First-principles data

1. bare Ir(111), surface Ir atom (bonded to 9 Ir, and to N of the adsorbate; 0.1 Å above the adsorbate-free surface's top heavy atom; one of 3 alike) beside adsorbed atomic N, coverage 0.98 per nm²: r²SCAN ΔSCF on r²SCAN+rVV10 geometries Ir 4f7/2 core-electron binding energy (CEBE) from EF on a scale anchored to one measured line 60.75 eV, Ir 4f7/2 binding energy shift relative to the substrate peak -0.05 eV, initial-state contribution to the Ir 4f7/2 core-level shift relative to the substrate peak -0.10 eV, final-state contribution to the Ir 4f7/2 core-level shift relative to the substrate peak 0.05 eV